Calculated properties

Fe₂PdBr₆Cl₂ [P3̄, trigonal] by r²SCAN+U+rVV10 -> formation energy -0.60 eV per atom
Mg₀.₃₅₇Zn₀.₆₄₃V₂O₆ [C2/m, monoclinic], random alloy by r2SCAN meta-GGA -> formation energy -2.45 eV per atom
W₀.₅Mo₀.₅S₂ [P6₃/mmc, hexagonal], random alloy by r²SCAN+rVV10 -> formation energy -0.96 eV per atom
CaV4O8 [Cm] by r2SCAN meta-GGA -> formation energy -2.73 eV per atom
V2O2BrCl [Pmm2] by r²SCAN+U+rVV10 -> formation energy -1.98 eV per atom
Cu₂Cd₀.₄Zn₀.₆GeTe₄ [I4̄2m, tetragonal], random alloy by r²SCAN+rVV10 -> formation energy -0.20 eV per atom
CuB₂S₄O₁₆ [P1̄, triclinic] by r2SCAN meta-GGA -> formation energy -1.52 eV per atom
A-site-ordered perovskite YCu₃Mn₄O₁₂ [Im3̄, cubic] by r²SCAN+U -> formation energy -1.86 eV per atom
Zr0.625Ru0.375O2 [Pbcn], random alloy by r2SCAN meta-GGA -> formation energy -2.66 eV per atom
Pb₀.₇₃₃Y₀.₂₆₇Te [Fm3̄m, cubic], random alloy by r²SCAN+rVV10 (remark: The cell didn't keep the structure that is given, since its atoms moved up to 1.7 Å from their sites, so its values are those of a distorted form) -> formation energy -0.78 eV per atom
Ba₄YCo₃O₁₂ [C2/m, monoclinic] by r2SCAN meta-GGA -> formation energy -2.32 eV per atom
Pb0.943Cd0.057Se [Fm-3m], random alloy by r²SCAN+rVV10 -> formation energy -0.67 eV per atom
Nb₁.₅Ta₁.₅B₄ [Immm, orthorhombic], random alloy by r2SCAN meta-GGA -> formation energy -0.83 eV per atom
AgNi(SO₄)₂ [R3̄, rhombohedral] by r2SCAN meta-GGA -> formation energy -1.16 eV per atom
Zr₀.₉₅₂W₀.₀₄₈S₂ [P3̄m1, trigonal], random alloy by r²SCAN+rVV10 -> formation energy -1.72 eV per atom
FePt0.75Pd0.25 [P4/mmm], random alloy by r2SCAN meta-GGA -> formation energy -0.29 eV per atom